Simulation summary

Task: estimate the HSE06 ΔSCF on r²SCAN+rVV10 geometries result for a Si atom (bonded to H and 3 Cl, and to O of the surface) of intact adsorbed SiHCl3 on bare (0001) surface of α-Al$_2$O$_3$ (adsorbed at an areal density of 0.73/nm²) (remark: its lab check passed, but had no case like this; at best metastable, as a reacted form is lower; a bond of the surface opens).
Answer: core-level Si 2p3/2 binding energy (from the vacuum level of the adsorbate-free surface, calibrated to one measured line) 108.88 eV

Q: What does HSE06 on r²SCAN geometries give for an O vacancy (charge +1; the missing O was bonded to 4 In; nearest metals In at 2.0 Å, In at 2.4 Å, In at 2.6 Å, In at 2.6 Å and Zn at 3.3 Å) in a-In–Ga–Zn–O with cation ratio In:Ga:Zn = 5:1:3 (remark: not checked against measurements; a learned potential made the glass; it may ionize in a larger cell)?
A: The standard deviation of the whole ESR pattern from In, Ga and H hyperfine splittings is 403.1 mT, the standard deviation of the whole ESR pattern from In, Ga and H hyperfine splittings (without the nucleus that adds most) is 25.8 mT and the participation ratio of the spin (as a share of a cell of about 170 atoms) is 0.036.

Q: What does r2SCAN meta-GGA give for Ir (iridium) (No. 225) (pure shear stress on the (110) plane in the [001] direction) (remark: past the first instability in r2SCAN)?
A: The lowest phonon frequency (over a small supercell's wavevectors without the translations, negative if imaginary, at 14% shear strain) is -1.66 THz and the lowest phonon frequency (over a small supercell's wavevectors without the translations, negative if imaginary, at 21% shear strain) is -3.83 THz.

Task: estimate the RPBE on rescaled rev-vdW-DF2 geometries result for As in place of one N atom 2.1 Å below the TiN(100) surface (remark: the same calculation in rev-vdW-DF2 missed its lab check on pure metals).
Answer: substitution energy (As taken from gaseous AsH3 minus 3/2 H2, N returned to gaseous NH3 minus 3/2 H2) 4.39 eV

Task: estimate the r²SCAN on HSE06 geometries result for the N$_{\mathrm{Si}}$–Sn$_{\mathrm{Si}}$ pair in c-silicon (charge 0, spin 1/2, about C3v symmetry, nucleus: Si with 1 N at 1.87 Å and 3 Si at 2.36 to 2.43 Å, 3.61 Å from the atom with the most spin, mean of 3 alike).
Answer: net spin on the atom (in its Voronoi cell) 0.030 electrons

Task: estimate the r²SCAN+rVV10//rev-vdW-DF2 result for the reaction 2 Al3Ta(s) + Ta(CH3O)5(g) → 5/3 Al2O3(s) + 2/3 Al4C3(s) + 3 TaC(s) + 15/2 H2(g) (remark: this method missed its lab check, putting depositions too far uphill).
Answer: electronic reaction energy -14.69 eV, reaction free energy with each gas at 1 bar (200 °C) -18.92 eV, reaction free energy with each gas at 1 bar (300 °C) -19.45 eV and reaction free energy with each gas at 1 bar (400 °C) -19.99 eV

Task: estimate the DLPNO-CCSD(T)/CBS//B3LYP-D4 plus ωB97M-V/SMD solvation result for silicon–nitrogen bond rupture in a cluster model of polysilazane or hydrogen-rich nitride, SiH$_3$-NHSiH$_3$, on reaction with the OH⁻ anion in aqueous media (plus 3 explicit H2O, etchant conc. 1 M, proceeding associatively) (remark: this method missed its lab check; ωB97M-V's Si-N barriers are far below those from measured etch rates).
Answer: Gibbs energy barrier at 25 °C (largest rise from the reactants or any minimum reached first) 48.4 kJ/mol and log10 of the Eyring rate per bond in s⁻¹ (25 °C, 1 mol/L of etchant) 4.3

Q: What does r²SCAN-D4//PBE0-D3(BJ) give for the gas-phase reaction Ta(CH2Ph)Cl4 → TaCl4 + CH2Ph?
A: The bond dissociation enthalpy at 298 K is 174.9 kJ/mol.

Task: estimate the detailed balance with unit sticking on optB88-vdW//rev-vdW-DF2 result for AlFI$_2$ adspecies on the Al termination of Al$_3$Ti(110) (remark: the same calculation in rev-vdW-DF2 missed its lab check on binding energies).
Answer: log10 of the desorption rate constant in s⁻¹ (200 °C) -7.0, log10 of the desorption rate constant in s⁻¹ (300 °C) -2.8 and log10 of the desorption rate constant in s⁻¹ (400 °C) 0.2

Q: What does r2SCAN meta-GGA give for antipolar orthorhombic (Pbca) Hf0.5Zr0.5O2 with Bi on 12.5% of the cation sites and compensating vacancies on 3.12% of the O sites (stress-free, one quasi-random Hf14Zr14Bi4O62 cell) (remark: not checked against measurements)?
A: The energy relative to the polar Pca21 phase is 4.8 meV per formula unit.

Task: estimate the r²SCAN-D4//ωB97X-D3(BJ) result for the encounter complex of SiH$_2$Cl$_2$ and SiH$_2$ preceding the gas-phase insertion that yields SiH$_3$SiHCl$_2$ (S = 0) (remark: not checked against measurements).
Answer: enthalpy at 298 K relative to the separated reactants -46.8 kJ/mol

Task: estimate the rev-vdW-DF2 result for the reaction SiClI2* → SiClI* + I* on Si/Ti-terminated C54-TiSi2(131) (axes a < b < c) (remark: not checked against measurements).
Answer: reaction energy (each species adsorbed separately) -1.11 eV

Q: What does r²SCAN+rVV10 give for the etch step HF(g) → F (on 1 Al) + H (on 1 N) (HF splitting its H-F bond, starting over Al and N) on unpassivated AlN(10$\bar{1}$0) surface (computational cell spanning 0.93 nm² in the surface plane)?
A: The highest occupied level of the slab (before the step, relative to vacuum) is -5.85 eV, the lowest unoccupied level of the slab (before the step, relative to vacuum) is -2.73 eV and the change in the cell's outward dipole (with the products adsorbed, from the surface before the step) is -0.23 e Å.

Q: What does RPBE//rev-vdW-DF2 give for the dissociation of adsorbed CH$_3$CH(CH$_3$)CH$_2$C(CH$_3$)CH$_3$ into adsorbed CH$_3$CH(CH$_3$)CHC(CH$_3$)CH$_3$ and H on Ru(0001) (remark: not checked against measurements)?
A: The reaction energy (each species adsorbed separately) is -0.40 eV.

Task: estimate the HSE06-D3(BJ)//r²SCAN+rVV10 result for Hf(NO3)4 adsorbed on β-Si3N4(0001) with 6.0 OH and 6.0 NH per nm² (1.50 nm² cell) (remark: not checked against measurements; includes a surface proton's move; the slab has a lower form).
Answer: molecular adsorption energy (negative if bound) -1.69 eV

Q: What does r²SCAN+rVV10 give for a single Ta adatom on Al(111) (remark: this method missed its lab check on metal adatoms)?
A: The adsorption energy from the free atom (negative if bound) is -4.298 eV.

Q: What does HSE06 hybrid DFT give for the O$_{\mathrm{P}}$–Si$_{\mathrm{Ga}}$ pair in zinc-blende gallium phosphide (minimum-energy configuration at every charge state) (remark: not checked against measurements)?
A: The relaxation volume (charge 0) is -17.5 Å³, the slope of the formation energy with tensile biaxial strain in the (001) plane (charge 0, minimum over orientations) is 19 meV/%, the slope of the formation energy with tensile biaxial strain in the (001) plane (charge 0, maximum over orientations) is 291 meV/%, the slope of the formation energy with tensile strain under uniaxial stress along [110] (charge 0, minimum over orientations) is -12 meV/% and the slope of the formation energy with tensile strain under uniaxial stress along [110] (charge 0, maximum over orientations) is 163 meV/%.

Task: estimate the rev-vdW-DF2 result for the transition state for diffusion of C into the Si-terminated IrSi(011) surface (axes b < a < c, 1.3 C atoms/nm², between its most stable site up to 2.15 Å deep and that 2.15 to 4.3 Å deep) (remark: a whole plane shifted sideways, so it may depend on the slab's size).
Answer: largest displacement of a host atom 0.97 Å and strain energy of the host lattice 2.48 eV

Q: What does HSE06 on r²SCAN geometries give for a Ga atom (bonded to 4 O; 3.62 Å from the defect) at an O vacancy holding two H (charge +2; as one H on metal and a hydroxyl; the missing O was bonded to 3 Ga; nearest metals Ga at 1.8 Å, Ga at 1.8 Å, Ga at 2.6 Å, Ga at 3.1 Å and Ga at 3.5 Å) in amorphous-phase Ga$_2$O$_3$ (remark: such values missed their lab check; a learned potential made the glass)?
A: The quadrupole coupling C_Q of ⁷¹Ga is -13.9 MHz.

Q: What does DFT-LDA give for the polar Pca2₁ phase of ZrO$_2$ with 12.5 cat.% Sc and F on 6.25% of anion sites (fully relaxed, one Zr$_{28}$Sc$_4$O$_{60}$F$_4$ special quasirandom structure (SQS), single-domain, x_1 along the long axis and x_3 along P, with P referenced to fluorite) (remark: not checked against measurements)?
A: The piezoelectric constant e33 is -1.45 C/m², the piezoelectric constant e31 is -1.06 C/m², the piezoelectric constant e32 is -1.53 C/m², the piezoelectric constant e15 is -0.20 C/m² and the piezoelectric constant e24 is 0.64 C/m².

Task: estimate the r2SCAN meta-GGA result for an O atom (bonded to 4 Zn; 3.85 Å from the defect) at interstitial H (charge +1; as a hydroxyl; nearest metals Ga at 2.4 Å, Zn at 2.5 Å, In at 2.9 Å, Zn at 2.9 Å and Zn at 3.0 Å) in low-density a-InGaZnO$_4$ (ρ = 5.24 g/cm³) (remark: not checked against measurements; a learned potential made the glass; includes a lasting rearrangement of the glass; without the cell's charged background, about 0.2 eV higher per unit of positive charge; with the core hole its sign may differ).
Answer: initial-state O 1s binding-energy shift (relative to its element's mean in the defect-free film) 0.30 eV and initial-state O 1s binding-energy shift (relative to the same atom without the defect) 0.00 eV

Q: What does r²SCAN on r²SCAN+rVV10 geometries give for a surface Mo atom (bonded to 10 Mo, and to C, O and Co of the adsorbate; 0.1 Å above the adsorbate-free surface's top heavy atom) beside the adsorbed product of the step Co(C5H5)(CO)* → Co(C5H5)* + CO* (earlier: CoCp(CO)2 dissociates at its bond to CO) on clean (110) surface of molybdenum (adsorbed at an areal density of 0.89/nm²) (remark: the product may have lower forms)?
A: The Bader charge of Mo (ground state) is 0.36 e and the Bader charge of Mo (with the core hole, counting its charge) is -0.09 e.

Task: estimate the r2SCAN meta-GGA result for an O atom (bonded to 2 Ga and 1 Zn at 1.88 to 1.96 Å) in Ga-Zn-O in the amorphous phase (Ga:Zn at. ratio 1:1) (pristine, quenched model 1) (remark: such values missed their lab check; a learned potential made the glass).
Answer: quadrupole coupling C_Q of ¹⁷O 4.23 MHz and field-gradient asymmetry η 0.35

Q: What does rev-vdW-DF2//r²SCAN+rVV10 give for the reaction Hf(OiPr)4 → Hf(OiPr)3* + OiPr* (Hf(OiPr)4 = tetraisopropoxohafnium) at a full inhibitor layer of acetylacetone (enol) (bound by Hacac → C5H7O2* + ½ H2; 2.7 per nm²), less one molecule per cell, on bare tungsten(110) (cell footprint 1.48 nm²) (remark: not checked against measurements)?
A: The reaction energy (from the separated reactants to the adsorbed products) is -1.08 eV.

Q: What does binary-encounter-Bethe (BEB) theory on Hartree-Fock orbitals with an ωB97M-V threshold give for gaseous LaS (name: lanthanum monosulfide) (remark: not checked against measurements; Hartree-Fock's electronic state may differ from DFT's)?
A: The peak total electron-impact ionization cross section is 12.6 Å² and the electron energy at the peak of the ionization cross section is 44 eV.

Q: What does scalar-relativistic r²SCAN give for an isolated pair of neutral Cl and Cu atoms (lowest electronic state found, relative to the separate atoms) (remark: not checked against measurements)?
A: The interaction energy (1.1 Å apart) is 36.59 eV, the interaction energy (1.2 Å apart) is 21.87 eV, the interaction energy (1.3 Å apart) is 12.15 eV, the interaction energy (1.4 Å apart) is 5.770 eV, the interaction energy (1.5 Å apart) is 1.664 eV and the interaction energy (1.6 Å apart) is -0.904 eV.

Task: estimate the TASK result for interstitial H near the SiO$_2$/Al$_{0.25}$Ga$_{0.75}$N interfaces on both polar faces (4.8 Å into the Al0.25Ga0.75N from interface 2, the N face, (000-1), of Al0.25Ga0.75N against SiO2, bonded to 1 N at charge +1, bonded to 2 Al + 1 Ga at charge -1) (remark: one site in one model; shallow levels aren't counted).
Answer: stable charge with the Fermi level at the VBM of Al0.25Ga0.75N 1 e and stable charge with the Fermi level at the CBM of Al0.25Ga0.75N -1 e

Task: estimate the DD-PBE0 on r²SCAN+rVV10 geometries result for anatase-phase TiO$_2$ with 2 Al substituted for Ti and 2 H inserted interstitially in a cell of 8 formula units (most favorable arrangement found, P21 symmetry, no external stress) (remark: not checked against measurements).
Answer: theoretical band gap 3.8 eV

Q: What does r²SCAN+rVV10 give for the reaction P=O + HF → P(F)-OH of one molecule with one P=O bond in glassy phosphosilicate network of composition Si$_{32}$P$_4$O$_{74}$ with 0.125 P atoms per Si (at a representative 1.45 Å P=O bond, attack at the P of the PO₄ unit with bonds of 1.45, 1.57, 1.57 and 1.58 Å, double-bond O linked to 1 P) (remark: the glass is a bond-switching model)?
A: The zero-point correction to the energy of the molecule beside the bond before it reacts (relative to the free gas and the empty glass) is 0.08 eV, the zero-point correction to the transition-state energy (relative to the free gas and the empty glass) is 0.04 eV and the zero-point correction to the reaction energy (from the free gas and the empty glass) is 0.13 eV.

Task: estimate the ωB97M-V//ωB97X-D3(BJ) result for the gas-phase ion-pair formation e⁻ + RhCl(NH2) → RhCl⁺ + NH2⁻ + e⁻ (remark: not checked against measurements; a ground state's spin is unsure).
Answer: thermochemical threshold energy at 0 K 10.72 eV

Q: What does r2SCAN meta-GGA give for an H atom (neighbours Ga at 1.69 Å (which has 3 O), Zn at 1.71 Å (3 O); nearest O at 2.73 and 2.81 Å) at an O vacancy holding one H (charge 0; as H on metal; the missing O was bonded to 2 Ga and 1 Zn; nearest metals Zn at 1.6 Å, Ga at 1.8 Å, Zn at 3.0 Å, Ga at 3.0 Å and Zn at 3.4 Å) in Ga-Zn-O in the amorphous phase (Ga:Zn at. ratio 1:2) (remark: not checked against measurements; a learned potential made the glass; this form is never the stable one in HSE06)?
A: The isotropic ¹H hyperfine coupling is 2.1 MHz, the principal ¹H hyperfine value (smallest in size) is 1.3 MHz, the principal ¹H hyperfine value (middle in size) is 1.7 MHz and the principal ¹H hyperfine value (largest in size) is 3.5 MHz.

Q: What does r²SCAN+rVV10 give for P21/c Hf$_{0.5}$Zr$_{0.5}$O$_2$ with 6.25% of the cations replaced by Ce (epitaxial constraint: polar phase (111), biaxial strain -1%, orientation of lowest energy for this phase, 1 SQS, Hf$_{15}$Zr$_{15}$Ce$_2$O$_{64}$) (remark: the monoclinic phase is strongly distorted)?
A: The mean Born effective charge of Ce is 5.42 e, the mean Born effective charge of Hf is 5.27 e, the mean Born effective charge of Zr is 5.32 e and the mean Born effective charge of O is -2.65 e.